Task: estimate the rev-vdW-DF2 result for the band of the Mo-O stretch of O bonded to Ge and Mo (mixed with the Ge-O stretch of O bonded to Ge and Mo; one mode per cell) at the reacting site after the step O-H* + MoO2Cl2 → O-MoO2Cl* + HCl on OH/H-terminated Ge(100)-(2×1) (one of each per dimer, all OH on the same side of the dimer row) (in-plane cell area of 1.3 nm²) (remark: the product may have lower forms).
Answer: harmonic wavenumber 736 cm-1

Task: estimate the optB88-vdW//r2SCAN+rVV10 result for bis(dimethylamino)dimethylsilane adsorbed on bare Pt(111) surface (A = 1.07 nm² per cell) (remark: not checked against measurements; its electronic state is in doubt).
Answer: molecular adsorption energy (negative if bound) -1.67 eV

Q: What does transition-state theory on HSE06-D3(BJ)//r2SCAN+rVV10 give for the etch step (*NH)2(*O)Si(OH) + HF(g) + H2O(g) → (*NH)(*O)SiF(OH) + *NH2 + H2O(g) (HF breaking the Si-N back bond, with H2O as the proton's relay) on amorphous Si2N2O with surface concentrations [NH2] = 1.7 nm⁻², [OH] = 3.4 nm⁻² and [NH] = 3.4 nm⁻² (fourfold-coordinated Si, initially 1.62/1.66 Å from its O neighbors and 1.70/1.73 Å from its N neighbors, 1.73 Å bond dissociates, 1.18 nm² simulation cell) (remark: r2SCAN+rVV10 missed its lab check on barriers; its edge-sharing tetrahedra may be unusually reactive; one patch of a glass that a learned potential made; one site of one small amorphous model; the surface is metastable, as it has a lower form)?
A: The log10 of the rate constant of crossing the barrier in s⁻¹ (from the adsorbed state, 25 °C) is -7.6, the log10 of the rate constant of crossing the barrier in s⁻¹ (from the adsorbed state, 250 °C) is 0.4 and the log10 of the rate constant of crossing the barrier in s⁻¹ (from the adsorbed state, 600 °C) is 4.5.

Q: What does HSE06 give for a substitutional Ge impurity at the Zr site in m-ZrO2 (most stable geometry for each charge state) (remark: not checked against measurements)?
A: The transition level above valence band (0/-2) is 3.81 eV, the pressure coefficient of the transition level's height above the valence band (0/-2) is 39 meV/GPa and the pressure coefficient of the transition level's depth below the conduction band (0/-2) is -43 meV/GPa.

Task: estimate the ωB97M-V//ωB97X-D3(BJ) result for the gas-phase dissociative electron attachment e⁻ + tBu → CMe2 + CH3⁻ (parent molecule: tert-butyl radical) (remark: not checked against measurements; a ground state's spin is unsure).
Answer: thermochemical threshold energy at 0 K 3.89 eV

Q: What does r2SCAN ΔSCF on r2SCAN+rVV10 geometries give for a surface Ru atom (bonded to 2 H and 9 Ru, and to O of the adsorbate; level with the adsorbate-free surface's top heavy atom; one of 3 alike) beside reacted O2 (turned into HO2 (with H from the slab, on Ru)) on Ru(0001), with a full layer of H in fcc hollows (coverage 0.99 per nm²) (remark: other products may be lower)?
A: The core-level Ru 3d5/2 binding energy (from the Fermi level, calibrated to one measured line) is 280.00 eV, the core-level Ru 3d5/2 binding-energy shift (relative to the substrate's own line) is 0.01 eV, the initial-state part of the Ru 3d5/2 shift (relative to the substrate's own line) is 0.05 eV and the final-state (screening) part of the Ru 3d5/2 shift (relative to the substrate's own line) is -0.04 eV.

Task: estimate the r2SCAN result for an O atom (bonded to 3 In; 3.48 Å from the defect) at interstitial H (charge -1; as a hydroxyl; nearest metals Zn at 2.5 Å, Zn at 2.6 Å, In at 2.6 Å, In at 2.8 Å and Ga at 2.8 Å) in amorphous In-Ga-Zn-O (In:Ga:Zn = 2:1:1) (remark: such values missed their lab check; a learned potential made the glass; metals trap two of the electrons, and in HSE06 such forms are almost never as stable as charge +1; includes a lasting rearrangement of the glass).
Answer: quadrupole coupling C_Q of ¹⁷O 4.91 MHz and field-gradient asymmetry η 0.40

Task: estimate the HSE06 result for a substitutional Cr impurity at the Si site in beta-Si3N4 (charge 0, spin 1, about Cs symmetry, nucleus: Si with 4 N at 1.73 to 1.74 Å, 3.12 Å from the atom with the most spin, mean of 2 alike).
Answer: net spin on the atom (in its Voronoi cell) 0.007 electrons, net s spin on the atom (in its PAW sphere) 0.002 electrons, net p spin on the atom (in its PAW sphere) 0.004 electrons and net d spin on the atom (in its PAW sphere) 0.001 electrons

Task: estimate the PW6B95-D3(BJ)//ωB97X-D3(BJ) result for the complex of Al(CH3)3 with atomic chlorine that precedes the gas-phase abstraction yielding Al(CH2)(CH3)2 and HCl (spin doublet) (remark: not checked against measurements).
Answer: enthalpy at 298 K relative to the separated reactants -200.5 kJ/mol

Q: What does RPBE//rev-vdW-DF2 give for surface decomposition of SiCl2OCH(CH3)2* to SiClOCH(CH3)2* + Cl* on the Si termination of TiSi2(111) in the C54 phase (remark: not checked against measurements)?
A: The reaction energy (each species adsorbed separately) is 0.18 eV.

Q: What does ωB97M-V//ωB97X-D3(BJ) give for PH3 neutral loss (InCl2(PH3)⁻ → InCl2⁻, gas phase) (remark: not checked against measurements)?
A: The dissociation energy at 0 K is 0.16 eV.

Task: estimate the PBEsol result for AlN (wurtzite), Mg content 4.17% and Sn content 4.17% of cation sites (zero stress, single Al44Mg2Sn2N48 SQS, lowest-energy unconstrained switching path found, 48 f.u. reversed) (remark: not checked against measurements).
Answer: switching barrier 84.8 meV per formula unit

Task: estimate the r2SCAN+rVV10 result for a full inhibitor layer of pivalic acid (bound by tBuCOOH + OH* → C5H9O2* + H2O) on amorphous HfO2 with 6.7 OH/nm² (3.3 molecules per nm² in a 1.19 nm² surface cell) (remark: one patch of a glass that a learned potential made).
Answer: highest occupied level of the slab (relative to vacuum) -5.19 eV and lowest unoccupied level of the slab (relative to vacuum) -0.93 eV

Q: What does rev-vdW-DF2 give for a 3-layer stack of α-In2Se3 (fourfold side down) in AbBcA BcCaB CaAbC stacking (registry given bottom first, anions in caps) (remark: not checked against measurements; rough, as the gap is nearly or fully closed)?
A: The interlayer binding energy (per interface) is 18.12 meV/Å², the electrostatic potential step (vacuum above minus below) is -2323.5 mV and the out-of-plane 2D polarization (positive upward) is -20.573 pC/m.

Q: What does transition-state theory on HSE06-D3(BJ)//r2SCAN+rVV10 give for the reaction H* + H* → H2(g) (recombinative desorption) at two neighbouring top atoms (Si-H and Ge-H) on Si(111):H (A = 1.15 nm² per surface cell) (remark: r2SCAN+rVV10 missed its lab check on barriers)?
A: The log10 of the rate constant of crossing the barrier in s⁻¹ (400 °C) is -1.8, the log10 of the rate constant of crossing the barrier in s⁻¹ (600 °C) is 1.8, the log10 of the rate constant of crossing the barrier in s⁻¹ (800 °C) is 4.1 and the log10 of the rate constant of crossing the barrier in s⁻¹ (1000 °C) is 5.7.

Q: What does LAK on r2SCAN geometries give for InGaZnO4 in the R3m structure with 25% Zr occupancy of the In positions (dopant density 3.1×10²¹ cm⁻³) (gallium and zinc occupying different crystal layers, neutral dopant superlattice, r2SCAN cell parameters of the undoped host, SOC excluded) (remark: not checked against measurements)?
A: The mean energy of the Zr d level in the conduction band (above the valence band edge) is 4.82 eV, the bottom of the Zr d level in the conduction band (above the valence band edge) is 4.28 eV, the top of the Zr d level in the conduction band (above the valence band edge) is 5.68 eV, the filling of the Zr d level in the conduction band is 0.0 % and the share on Zr of the Zr d level in the conduction band is 63 %.

Task: estimate the r2SCAN result for vacancy-mediated Pt diffusion in TiAlN2 [I4_1/amd] (ordered alloy, substitutional on the N site, paired with a N vacancy) (remark: not checked against measurements).
Answer: solute-vacancy binding energy (positive if they attract) 1.32 eV

Task: estimate the r2SCAN-D4//PBE0-D3(BJ) result for the gas-phase reaction MnCp(CO)2(PF3) → MnCp(CO)2 + PF3 (remark: this method missed its lab check; a ground state's spin is unsure).
Answer: bond dissociation enthalpy at 298 K 220.4 kJ/mol

Q: What does transition-state theory on r2SCAN+rVV10 (no better than guessing on published processes) give for the initial uptake of HfCl4 after the inhibitor bis(dimethylamino)dimethylsilane (100 Pa; a full layer wherever it stays) on disordered RuO2 layer on Ru(0001), with 3.8 OH per nm² (a model of ruthenium's native oxide) versus amorphous SiO2 with 4.1 OH per nm² (p_precursor = 10 Pa) (remark: this method missed its lab check on sticking probabilities; first steps on ideal surfaces, not a film's selectivity; one patch of a glass that a learned potential made; the slab has a lower form; this approach missed its lab check on selectivity; uptake on SiO2 is rough; uptake on oxidised Ru is rough)?
A: The log10 of the uptake rate on oxidised Ru over that on SiO2 (150 °C) is 0.0.

Q: What does HSE06 give for a substitutional N impurity at the O site in InGaZnO4 [P2/m] (Ga and Zn ordered in rows, charge +1, spin 1, on the O site with 2 Ga and 2 Zn at a mean 1.99 Å, about Cs symmetry, nucleus: N with 1 Ga at 1.95 Å and 2 Zn at 2.04 to 2.05 Å, part of the defect and with the most spin) (remark: this charge is never the stable one)?
A: The isotropic ¹⁴N hyperfine coupling a is 17.7 MHz, the axial ¹⁴N hyperfine coupling b (A∥ = a + 2b) is -18.5 MHz, the quadrupole coupling eQVzz/h of ¹⁴N is -5.10 MHz, the field-gradient asymmetry η is 0.05, the net spin on the atom (in its Voronoi cell) is 1.502 electrons and the net s spin on the atom (in its PAW sphere) is 0.033 electrons.

Task: estimate the scalar-relativistic Hartree-Fock result for the O–Ne pair (neutral atoms, isolated) (head-on approach along the lowest potential curve found, at the stated c.m. energy) (remark: not checked against measurements).
Answer: distance of closest approach (at 1000 eV) 0.2804 Å and distance of closest approach (at 3000 eV) 0.1554 Å

Task: estimate the r2SCAN result for C [Fd-3m] ([100] tensile deformation with full transverse and shear relaxation).
Answer: transverse strain (perpendicular to the load and to [010], at 30% tensile strain) 1.5 %, transverse strain (perpendicular to the load and to [010], at 32.5% tensile strain) 1.9 %, transverse strain (perpendicular to the load and to [010], at 35% tensile strain) 2.4 %, transverse strain (perpendicular to the load and to [010], at 37.5% tensile strain) 2.9 %, transverse strain (perpendicular to the load and to [010], at 40% tensile strain) 3.5 % and transverse strain (perpendicular to the load and to [010], at 42.5% tensile strain) 3.9 %

Task: estimate the rev-vdW-DF2 result for subsurface O interstitial in Cu(110) (most stable subsurface site within 2.15 Å of the surface, 1.8 O per nm²).
Answer: largest displacement of a host atom 0.41 Å and strain energy of the host lattice 0.78 eV

Q: What does B2GP-PLYP-D3(BJ)//ωB97X-D3(BJ) give for the gas-phase dissociative ionization e⁻ + Mo(iPrCp)H → Mo(iPrCp) + H⁺ + 2 e⁻ (remark: not checked against measurements; a ground state's spin is unsure)?
A: The thermochemical threshold energy at 0 K is 16.83 eV.